Simulation summary

formula & symmetry & case & theory & remark & isotropic hyperfine parameter a for zirconium-91 [MHz] \\
\hline
HZO (HfZrO4) & Pc, no. 7 & Ga incorporated on the Hf sublattice neighboring Y incorporated on the Hf sublattice, polar orthorhombic phase, Hf and Zr in alternate (001) planes, charge -1, spin 1/2, about C1 symmetry, nucleus: Zr with 7 O at 2.02 to 2.27 Å, 2.27 Å from the atom with the most spin & PBEsol on HSE06 geometries & a lower, rearranged state exists; the isotropic part is numerically unsure by about 3 MHz; the isotropic part lacks core polarization & 4.99 \\
monoclinic zirconia & - & N incorporated on the O sublattice neighboring Ti incorporated on the Zr sublattice, charge 0, spin 1/2, on the O site with 3 Zr at a mean 2.09 Å, about C1 symmetry, nucleus: Zr with 6 O at 2.03 to 2.28 Å and 1 N at 2.24 Å, 2.24 Å from the atom with the most spin & r2SCAN on HSE06 geometries & hardly checked against measurements for such a metal; this charge is never the stable one; the isotropic part is numerically unsure by about 3 MHz; the isotropic part lacks core polarization; in a test radical the isotropic part was over 25% off the all-electron value & 9.23 \\